With r2SCAN, we obtain for monoclinic TaNbO5 (P2/m) (under biaxial strain of -1% in the (100) plane) a computed smallest direct gap of 2.325 eV.
Calculations on hexagonal GaN (P6_3/mmc) (pressurized to 10 GPa) with GLLB-SC yield a computed smallest direct gap of 3.156 eV. Experiment gives GaN (P63mc) at ambient pressure a band gap of 3.39 eV (bulk).
Calculations on Cs2ZnS2 (Ibam) (+3% biaxial strain in the (001) plane) with GLLB-SC yield a computed smallest direct gap of 5.627 eV.
Calculations on 51R-SiC (R3m) with PBE+D3(BJ) yield a computed smallest direct gap of 3.150 eV. In the lab, SiC (cubic, F-43m) shows a smallest direct gap of 6.0 eV (300 K).